r2SCAN predicts that Nb₃Ta₈ [C2/m, No. 12] (-3% biaxial strain in the (001) plane) has a d_max from Nb to its first coordination shell of 2.937 angstrom and an out-of-plane strain normal to (001) of 3.621 %.
r2SCAN gives NbAs₂ [C2/m, No. 12] (+2.4% biaxial strain in the (001) plane) a d_max from Nb to its first coordination shell of 3.497 angstrom and an out-of-plane strain normal to (001) of -1.447 %.
r2SCAN predicts that VTaNb₃N₅ [Cm, No. 8] (-1% biaxial strain in the (001) plane) has a d_max from Nb to its first coordination shell of 2.273 angstrom and an out-of-plane strain normal to (001) of 0.611 %.
r2SCAN+D3(BJ) gives PtNb2S6 [C2/m] (+1.2% biaxial strain in the (001) plane) a d_max from Nb to its first coordination shell of 2.603 angstrom and an out-of-plane strain normal to (001) of -0.314 %.
r2SCAN predicts that BiNb₂S₆ [C2/m, No. 12] (-0.5% biaxial strain in the (001) plane) has a d_max from Nb to its first coordination shell of 2.533 angstrom and an out-of-plane strain normal to (001) of 0.464 %.
r2SCAN predicts that TaNb2VO10 [Cm] (at 6 GPa) has a d_max from Nb to its first coordination shell of 2.138 angstrom and a volume change of -6.427 %.
r2SCAN gives Ti3Ta2NbGe4 [Amm2] (+2% biaxial strain in the (001) plane) a d_max from Nb to its first coordination shell of 2.755 angstrom and an out-of-plane strain normal to (001) of -1.310 %.
r2SCAN predicts that Ti3Nb3Ge4 [Amm2] (+1% biaxial strain in the (001) plane) has a d_max from Nb to its first coordination shell of 2.748 angstrom and an out-of-plane strain normal to (001) of -0.706 %.
r2SCAN gives CrB-type NbB (+2% biaxial strain in the (010) plane) a d_max from Nb to its first coordination shell of 2.561 angstrom and an out-of-plane strain normal to (010) of -0.860 %.
r2SCAN gives VNb₃O₁₀ [P1, No. 1] (-0.8% biaxial strain in the (001) plane) a d_max from Nb to its first coordination shell of 2.276 angstrom and an out-of-plane strain normal to (001) of 0.481 %.
r2SCAN predicts that NbMoRu2Co2 [Cm] (-1.5% biaxial strain in the (001) plane) has a d_max from Nb to its first coordination shell of 2.986 angstrom.
r2SCAN gives Cu₂Ni₃Co₃Nb₄ [Pm, No. 6] (-1.6% biaxial strain in the (001) plane) a d_max from Nb to its first coordination shell of 2.968 angstrom and an out-of-plane strain normal to (001) of 1.342 %.
r2SCAN predicts that MoNb₃As₆ [Cm, No. 8] (at 6 GPa) has a d_max from Nb to its first coordination shell of 2.678 angstrom and a volume change of -5.514 %.
r2SCAN predicts that NbTa₃N₄ [Imm2, No. 44] (-0.5% biaxial strain in the (010) plane) has a d_max from Nb to its first coordination shell of 2.237 angstrom and an out-of-plane strain normal to (010) of 0.177 %.
r2SCAN predicts that Nb₂HfP [Cmcm, No. 63] (+3% biaxial strain in the (001) plane) has a d_max from Nb to its first coordination shell of 3.197 angstrom and an out-of-plane strain normal to (001) of -2.127 %.
r2SCAN gives NiNbGe [Pnma, No. 62] (+2% biaxial strain in the (001) plane) a d_max from Nb to its first coordination shell of 3.386 angstrom and an out-of-plane strain normal to (001) of -1.775 %.
r2SCAN predicts that NbBiO₄ [Cmc2₁, No. 36] (-1% uniaxial strain along [010]) has a d_max from Nb to its first coordination shell of 2.184 angstrom and a mean strain normal to the load axis of 0.097 %.
r2SCAN gives Ta3Nb2C5 [Immm] a d_max from Nb to its first coordination shell of 2.250 angstrom.
r2SCAN+D3(BJ) predicts that NbI5 [P-1] (at 8 GPa) has a d_max from Nb to its first coordination shell of 2.831 angstrom and a volume change of -22.65 %.
HSE06 gives Wadsley–Roth WNb₁₂O₃₃ (-0.5% biaxial strain in the (100) plane) a d_max from Nb to its first coordination shell of 2.282 angstrom and an out-of-plane strain normal to (100) of 0.545 %.
r2SCAN gives Ca2LaNbO6 [P21/c] (-0.5% uniaxial strain along [001]) a d_max from Nb to its first coordination shell of 2.027 angstrom and a mean strain normal to the load axis of 0.159 %.
r2SCAN+D3(BJ) gives Mo₃Nb₂Se₁₀ [Cm, No. 8] (-2.4% biaxial strain in the (001) plane) a d_max from Nb to its first coordination shell of 2.616 angstrom and an out-of-plane strain normal to (001) of 0.802 %.
r2SCAN gives NbGaO₄ [C2/m, No. 12] (+3% biaxial strain in the (001) plane) a d_max from Nb to its first coordination shell of 2.266 angstrom and an out-of-plane strain normal to (001) of -1.929 %.